Relaxed structures from a DFT study of CH3CCH adsorbed on Si/Ti-terminated Ti5Si3(0001)

They can include metastable forms and reference structures, such as a clean host or a free molecule. Learned potentials proposed many of the starting structures, and made any amorphous part.

A slab (C3H4Si36Ti54, net moment 1.4 μB), relaxed in rev-vdW-DF2 with the first 48 atoms held:
97
Lattice="12.894 0 0 -6.447 11.1665 0 0 0 25" pbc="T T F"
Si 6.447 0.807 6
Si 2.525 1.458 6
Si 10.369 1.458 6
Ti 0 1.858 6
Ti 4.838 2.793 6
Ti 8.056 2.793 6
Si 0 4.529 6
Si 3.922 5.18 6
Si 8.972 5.18 6
Ti 6.447 5.58 6
Ti -1.609 6.515 6
Ti 1.609 6.515 6
Si 6.447 8.251 6
Si -2.525 8.902 6
Si 2.525 8.902 6
Ti 0 9.303 6
Ti -4.838 10.237 6
Ti 4.838 10.237 6
Ti 4.298 0 7.276
Ti 8.596 0 7.276
Ti -2.149 3.722 7.276
Ti 2.149 3.722 7.276
Ti -4.298 7.444 7.276
Ti 4.298 7.444 7.276
Ti 1.609 0.929 8.552
Ti 11.285 0.929 8.552
Ti 6.447 1.864 8.552
Si 3.922 2.264 8.552
Si 8.972 2.264 8.552
Si 0 2.915 8.552
Ti 4.838 4.651 8.552
Ti 8.056 4.651 8.552
Ti 0 5.586 8.552
Si -2.525 5.987 8.552
Si 2.525 5.987 8.552
Si 6.447 6.637 8.552
Ti -1.609 8.373 8.552
Ti 1.609 8.373 8.552
Ti 6.447 9.308 8.552
Si -3.922 9.709 8.552
Si 3.922 9.709 8.552
Si 0 10.36 8.552
Ti 4.298 0 9.829
Ti 8.596 0 9.829
Ti -2.149 3.722 9.829
Ti 2.149 3.722 9.829
Ti -4.298 7.444 9.829
Ti 4.298 7.444 9.829
Ti -1.592 6.539 11.017
Ti 1.591 6.539 11.016
Si 6.447 0.782 11.087
Si 2.553 1.473 11.087
Si 10.339 1.474 11.088
Ti 0 1.833 11.09
Ti 4.859 2.823 11.084
Ti 8.035 2.823 11.082
Si 0 4.512 11.119
Si 3.879 5.211 11.133
Si 9.014 5.211 11.133
Ti 6.447 5.555 11.092
Si 6.447 8.24 11.06
Si -2.566 8.923 11.104
Si 2.565 8.922 11.104
Ti 0 9.246 11.115
Ti -4.867 10.265 11.074
Ti 4.866 10.265 11.075
Ti 4.306 0.012 12.534
Ti 8.589 0.009 12.534
Ti 2.133 3.676 12.538
Ti 10.762 3.677 12.538
Ti 4.369 7.482 12.538
Ti 8.524 7.481 12.538
Ti 6.447 1.889 13.442
Ti 1.62 0.953 13.469
Ti 11.274 0.953 13.469
Ti 4.865 4.635 13.48
Ti 8.029 4.634 13.48
Ti 0 5.807 13.49
Si -2.588 5.961 13.504
Si 2.588 5.96 13.504
Ti -1.626 8.349 13.511
Ti 1.627 8.349 13.512
Ti 6.448 9.316 13.455
Si 3.958 2.28 13.698
Si 8.937 2.28 13.695
Si 0 2.899 13.706
Si 6.447 6.588 13.747
Si -3.951 9.742 13.664
Si 3.953 9.743 13.667
Si 0 10.303 13.667
C 0 7.462 14.773
C 0 8.865 14.986
H -0.003 5.396 15.614
C -0.005 6.479 15.932
H 0.001 9.26 16.014
H -0.909 6.587 16.55
H 0.893 6.584 16.56

A slab (C3H4Si36Ti54, net moment 1.1 μB), relaxed in rev-vdW-DF2 with the first 48 atoms held:
97
Lattice="12.894 0 0 -6.447 11.1665 0 0 0 25" pbc="T T F"
Si 6.447 0.807 6
Si 2.525 1.458 6
Si 10.369 1.458 6
Ti 0 1.858 6
Ti 4.838 2.793 6
Ti 8.056 2.793 6
Si 0 4.529 6
Si 3.922 5.18 6
Si 8.972 5.18 6
Ti 6.447 5.58 6
Ti -1.609 6.515 6
Ti 1.609 6.515 6
Si 6.447 8.251 6
Si -2.525 8.902 6
Si 2.525 8.902 6
Ti 0 9.303 6
Ti -4.838 10.237 6
Ti 4.838 10.237 6
Ti 4.298 0 7.276
Ti 8.596 0 7.276
Ti -2.149 3.722 7.276
Ti 2.149 3.722 7.276
Ti -4.298 7.444 7.276
Ti 4.298 7.444 7.276
Ti 1.609 0.929 8.552
Ti 11.285 0.929 8.552
Ti 6.447 1.864 8.552
Si 3.922 2.264 8.552
Si 8.972 2.264 8.552
Si 0 2.915 8.552
Ti 4.838 4.651 8.552
Ti 8.056 4.651 8.552
Ti 0 5.586 8.552
Si -2.525 5.987 8.552
Si 2.525 5.987 8.552
Si 6.447 6.637 8.552
Ti -1.609 8.373 8.552
Ti 1.609 8.373 8.552
Ti 6.447 9.308 8.552
Si -3.922 9.709 8.552
Si 3.922 9.709 8.552
Si 0 10.36 8.552
Ti 4.298 0 9.829
Ti 8.596 0 9.829
Ti -2.149 3.722 9.829
Ti 2.149 3.722 9.829
Ti -4.298 7.444 9.829
Ti 4.298 7.444 9.829
Ti 4.857 2.815 11.017
Ti 8.035 2.816 11.017
Si 6.447 0.787 11.114
Si 2.567 1.489 11.133
Si 10.326 1.489 11.133
Ti 0 1.835 11.092
Si 0 4.519 11.06
Si 3.881 5.2 11.102
Si 9.012 5.199 11.1
Ti 6.447 5.525 11.113
Ti -1.581 6.543 11.076
Ti 1.58 6.543 11.075
Si 6.447 8.224 11.088
Si -2.554 8.919 11.087
Si 2.553 8.919 11.087
Ti 0 9.277 11.09
Ti -4.859 10.267 11.083
Ti 4.859 10.267 11.084
Ti -2.078 3.763 12.538
Ti 2.078 3.761 12.538
Ti -4.303 7.453 12.535
Ti 4.304 7.456 12.535
Ti -2.132 11.124 12.54
Ti 2.133 11.124 12.541
Ti 6.447 9.33 13.441
Ti 1.583 0.914 13.48
Ti 11.312 0.914 13.479
Ti 6.447 2.091 13.466
Si 3.858 2.241 13.511
Si 9.037 2.241 13.51
Ti 4.814 4.635 13.509
Ti 8.082 4.635 13.508
Ti 0.001 5.591 13.456
Ti -1.619 8.403 13.47
Ti 1.62 8.402 13.47
Si 0 2.868 13.745
Si -2.489 6.026 13.672
Si 2.492 6.025 13.669
Si 6.447 6.576 13.658
Si -3.958 9.725 13.696
Si 3.959 9.726 13.699
Si 0.001 10.351 13.709
C 6.449 3.765 14.727
C 6.446 5.151 15.015
H 6.449 3.053 15.588
C 6.455 5.679 16.442
H 6.387 6.776 16.476
H 5.605 5.271 17.014
H 7.382 5.384 16.961
